DFT results

* MgPd5Zn2 in I4/mmm, #139, neutral vacant Mg site (VMg), 32-atom cell, chemical potentials of the pure elements: hybrid DFT (HSE06) (remark: doubtful: it includes the strain energy of another functional's geometry) ΔEf 3.53 eV
* Ca2AuGa in P4/mmm, neutral Ca vacancy, 32-atom cell, from the pure elements: DFT-PBEsol ΔEf 1.34 eV
* AgNiPd6 in P4/mmm, #123, neutral vacant Pd site (VPd) (next to 4 Ag and 8 Pd), 32-atom cell, chemical potentials of the pure elements: DFT-PBEsol ΔEf 1.23 eV
* Mg2N2Zn in C2/m, #12, neutral Cu at an interstitial site (Cu_{i}), 40-atom cell, chemical potentials of the pure elements: DFT-PBEsol ΔEf 1.85 eV
* Hf2Pd9V in P4/mmm, #123, neutral Pd-on-Hf antisite (Pd_{Hf}), 24-atom cell, chemical potentials of the pure elements: PET-OMat-S (machine-learned potential) ΔEf 2.89 eV
* Sc5Co2Ag in Fmmm, neutral Ag vacancy, 32-atom cell, from the pure elements: DFT (r2SCAN) ΔEf 1.31 eV
* Au2BaCaMg in I-4m2, #119, neutral vacant Ca site (VCa), 25-atom cell, chemical potentials of the pure elements: DFT (r2SCAN) ΔEf 1.12 eV
* Rh7Ru in Fm-3m, #225, neutral O at an interstitial site (O_{i}), rhodium-rich, 32 atoms/cell: MACE-MPA-0 (machine-learned potential) ΔEf 1.35 eV
* La2O2Sn3Y4 in I4/mmm, #139, neutral Y-on-Sn antisite (YSn) (9-fold site), 33-atom cell, chemical potentials of the pure elements: r2SCAN+D3(BJ)-ATM ΔEf 3.94 eV
* Cu2O5Sc2Se2Sr3 in I4/mmm, #139, neutral vacant O site (VO) (4-fold site), 28-atom cell, chemical potentials of the pure elements: r2SCAN+D3(BJ)-ATM ΔEf 6.87 eV
* MgPb3S3Se in P1, neutral Mg vacancy, 32-atom cell, from the pure elements: optB86b-vdW (remark: doubtful: it includes the strain energy of another functional's geometry) ΔEf 3.95 eV
* NiRe2O8 in P-3m1, neutral Re vacancy, 33-atom cell, from the pure elements: r2SCAN+rVV10 (remark: doubtful) ΔEf 12.76 eV